{"compound": "a 5-atom Rh cluster on monolayer MoS2", "system": "lowest form found, unreacted with the surface", "method": "rev-vdW-DF2", "remark": "the same calculation in r2SCAN+rVV10 missed its lab check; rests on an intact structure that is metastable against reacting with the surface", "energy to split into adsorbed clusters of 3 and 2 atoms [eV]": 1.33}